First-principles data

DFT-PBEsol gives substitutional zirconium on the titanium site (Zr(Ti)) in rock salt TiC (Fm-3m) (remark: not checked against measurements) a relaxation volume of 6.1 Å³, a slope of the formation energy with tensile biaxial strain in the (001) plane of -159 meV/% and a slope of the formation energy with tensile strain under uniaxial stress along [100] of -65 meV/%.